{"formula": "bare (0001) face of ruthenium", "case": "MoCl5 adsorbed on a full inhibitor layer of 3-hexyne (bound by hexyne → C6H9* + ½ H2; 3.2 per nm²), cell footprint 1.57 nm²", "xc": "transition-state theory on optB88-vdW//r²SCAN+rVV10", "remark": "not checked against measurements; each molecule is taken to wait as the bound ion; the adsorbed precursor is ionized, so this holds only at about one per cell; with estimated vibrations", "Arrhenius activation energy of molecular desorption (400 °C) [eV]": 1.39, "log10 of the rate constant of molecular desorption in s⁻¹ (250 °C)": 3.4, "log10 of the rate constant of molecular desorption in s⁻¹ (400 °C)": 6.4, "log10 of the rate constant of molecular desorption in s⁻¹ (550 °C)": 8.3}
{"formula": "interstitially incorporated Ag in amorphous SiO2", "case": "net charge +2, Fermi energy at midgap, cell average over ground-state sites", "xc": "DD-PBE0 on r²SCAN geometries", "remark": "not checked against measurements; a learned potential made the glass; an electronic state is unsure; this method may prefer other sites", "solution energy (against a free Ag atom) [eV]": 3.36}
{"formula": "hydroxylated bixbyite In2O3(111) (3.4 bridging OH per nm²) with adsorbed InCl3", "case": "associative (non-dissociative) adsorption at 0.56 nm⁻²", "xc": "r²SCAN+rVV10", "deformation energy of the surface [eV]": 0.91, "deformation energy of the adsorbate [eV]": 1.21, "interaction energy of the deformed adsorbate and surface [eV]": -4.95, "nonlocal dispersion term of the adsorption energy [eV]": -0.49, "zero-point energy change on adsorption [eV]": 0.03, "highest harmonic wavenumber of the adsorbate [cm-1]": 329}
{"formula": "gas-phase dissociative electron attachment e⁻ + YMeCl2 → YCl2⁻ + CH3", "xc": "ωB97M-V//ωB97X-D3(BJ)", "remark": "not checked against measurements", "thermochemical threshold energy at 0 K [eV]": 1.38}